Simulation summary

| crystal | case | functional | stockholder (Hirshfeld) charge on V [e] | stockholder (Hirshfeld) charge on O [e] | Hirshfeld atomic spin population of vanadium | Hirshfeld atomic spin population of oxygen |
|---|---|---|---|---|---|---|
| gaseous V(O)Et3⁺ | doublet, rearranged, cation of: triethyloxovanadium | ωB97X-D3(BJ) | 0.47 | -0.25 | 1.03 | -0.09 |